Task: estimate the an independent-particle absorption spectrum (r2SCAN+U) result for Mg2MnWO6 [R3].
Answer: photovoltaic efficiency limit for an absorber thickness of 100 nm 8.2 %

Q: What does an independent-particle absorption spectrum (r2SCAN+U) give for Cu(IO3)2 [P21]?
A: The photovoltaic efficiency limit for an absorber thickness of 100 nm is 9.2 %.